First-principles data

C10H12AgF3N2O2 (space group P-1) / r2SCAN+rVV10 / effective hole mass 3° away from the [1−10] direction 1.8 mₑ / mh at 3° to the (001) plane normal 3.2 mₑ
Nb2O5 (space group No. 2) / r2SCAN / effective mass of holes at 4° to the a-axis 4.3 mₑ / hole effective mass at 8° from the normal to the ac plane 20 mₑ
PbCrTcO6 (space group P312) / r2SCAN / hole effective mass in the ab plane 0.81 mₑ / hole effective mass along the c axis 6.2 mₑ
β-Sn2P2O7 (space group P-1) / r2SCAN / effective mass of holes at 16° to the bc-plane normal 5.9 mₑ / mh* (17° from b) 7.1 mₑ / effective hole mass 21° away from the [10−1] direction 23 mₑ